DFT results

We ran r2SCAN with independent particles and HSE06's gap, at long wavelengths on HgNbO3 in P21/c and found that its independent-particle birefringence Δn in the long-wavelength limit is 0.236 and its zero-frequency IPA refractive index n(0) is 2.39.
When SrLa2O4 in Pnma is calculated with DFT-r2SCAN, the net magnetic moment μ is 0.0 Bohr magnetons per atom.
We ran DFT-r2SCAN on LiNb2B2 in P4/mbm and found that its formation energy per atom is -0.4 eV per atom.
We ran DFT-r2SCAN on SrAgAl in P2_13 and found that its density is 4.49 g/cm³, its E_coh per atom is 3.00 eV per atom and its density of states at the Fermi level is 0.33 per eV per atom.